formula, case, theory, remark, NQCC C_Q for ¹⁷O [MHz]
amorphous In-Ga-Zn oxide (In:Ga:Zn = 2:1:1), "O atom (bonded to 2 In, 1 Ga and 1 Zn; 2.79 Å from the defect) at an O vacancy with one H 2.3 Å away (charge -1; as H on metal; the missing O was bonded to 1 In, 1 Ga and 1 Zn; the metals nearest to the vacant site are Ga at 1.6 Å, In at 1.8 Å, Zn at 2.6 Å, Zn at 2.9 Å and Ga at 3.4 Å)", HSE06 on r2SCAN geometries, "such values missed their lab check; a learned potential made the glass; metals trap two of the electrons, and in HSE06 such forms are almost never as stable as charge +1", 2.60